{"formula": "Ca₂Pt₂Cd", "case": "film with its surfaces parallel to the (010) planes, about 9 Å thick, with gold in place of the outermost platinum", "xc": "BLYP", "work function [eV]": 3.01}
{"formula": "tetragonal Pu₂Ni₂In(1 0 0) surface", "sg": "P4/mbm", "case": "7.1 Å thick film", "xc": "hybrid DFT (HSE06)", "remark": "not the ground state", "work function [eV]": 2.93}
{"formula": "rhombohedral Sn₃Se₄", "sg": "R3̄m", "xc": "rVV10", "ΔH_f [eV atom⁻¹]": -0.39}
{"formula": "orthorhombic Li₃PS₄ (lithium tetrathiophosphate)", "sg": "Pmn2₁", "case": "neutral P-on-S antisite defect (PS) (site 1 of 3), supercell of 32 atoms", "xc": "PBE0", "calculated occupied-unoccupied gap [eV]": 2.404, "M_tot per cell [Bohr magnetons]": 1, "largest atomic spin magnetic moment [Bohr magnetons]": 0.356}
{"formula": "orthorhombic LaPdIn₂(0 0 1) surface", "sg": "Cmcm", "case": "7.5 Å thick film", "xc": "r²SCAN+D3(BJ)+SOC", "calculated E_g [eV]": 0.00}
{"formula": "monoclinic Ca₂CdI₆", "sg": "C2/m", "case": "neutral I monovacancy (VI) (next to 2 Ca and 1 Cd), supercell of 27 atoms", "xc": "r²SCAN+D3(BJ)", "M_tot per cell [Bohr magnetons]": 1, "largest atomic spin magnetic moment [Bohr magnetons]": 0.339}
{"formula": "tetragonal Ta₃W", "sg": "P4/mmm", "case": "Hf on the W site (HfW), 1-in-8 replacement", "xc": "rVV10", "N(E) within ~0.4 eV of E_F [states/eV per atom]": 1.121}
{"formula": "Cr3Si-type Nb₃Pt", "xc": "SCAN", "remark": "doubtful: it includes the strain energy of another functional's geometry", "ΔH_f [eV atom⁻¹]": -0.59}
{"formula": "orthorhombic Ti₃MoSi₄", "sg": "Cmc2₁", "xc": "DFT (LDA)", "N(E) within ~0.4 eV of E_F [states/eV per atom]": 0.606}
{"formula": "monoclinic MgSc₆HfN₈", "sg": "C2/m", "case": "neutral N monovacancy (VN) (next to 1 Mg and 5 Sc), supercell of 48 atoms", "xc": "hybrid DFT (HSE06)", "calculated largest energy gap near the Fermi level [eV]": 0.922, "calculated occupied-unoccupied gap [eV]": 0.000}
{"formula": "triclinic Mo₄STe₇", "sg": "P1", "case": "neutral Mo monovacancy (VMo) (site 2 of 4), 24-atom simulation cell, with respect to the elemental phases", "xc": "MACE-MPA-0 (machine-learned potential)", "remark": "doubtful: it includes the strain energy of another functional's geometry", "E_form [eV]": 2.13}
{"formula": "trigonal Ni₄Ag₃In₃", "sg": "P3̄m1", "case": "neutral C at an interstitial site (Cᵢ), 30-atom simulation cell, with respect to the elemental phases", "xc": "SevenNet-0 (machine-learned potential)", "E_form [eV]": 0.02}